compound & symmetry & case & functional & remark & isotropic ⁹¹Zr hyperfine coupling a [MHz] \\
\hline
monoclinic ZrO$_{2}$ & - & Ti–vacancy defect pair ($\mathrm{Ti_{Zr}}$–$\mathrm{V_{O}}$), charge +1, spin 1/2, on the O site with 3 Zr at a mean 2.09 Å, about C1 symmetry, nucleus: Zr with 7 O at 2.07 to 2.31 Å, 3.34 Å from the atom with the most spin & DD-PBE0 on HSE06 geometries & hardly checked against measurements for such a metal; the isotropic part is numerically unsure by about 3 MHz; the isotropic part lacks core polarization & -6.24 \\
HfZrO4 & Pc & W on Hf's site next to a vacancy of O, polar orthorhombic phase, Hf and Zr in alternate (001) planes, charge -1, spin 1/2, on the O site with 1 Hf and 2 Zr at a mean 2.11 Å, about C1 symmetry, nucleus: Zr with 6 O at 2.15 to 2.40 Å and 1 W at 2.81 Å, 2.81 Å from the atom with the most spin & PBEsol on HSE06 geometries & hardly checked against measurements for such a metal; this charge is never the stable one; the ground state is unsure; the isotropic part is numerically unsure by about 3 MHz; the isotropic part lacks core polarization & 17.2 \\